r2SCAN meta-GGA gives PtYP (#187) a bulk elastic modulus of 139 GPa.
DFT (PBEsol) gives SnTi3 (#221) a bulk elastic modulus of 123 GPa.
HSE06 hybrid DFT predicts that Pb7Lu3 (#65) has a bulk elastic modulus of 54 GPa.
r2SCAN meta-GGA gives K2CdSnI6 (R3) a bulk elastic modulus of 19 GPa.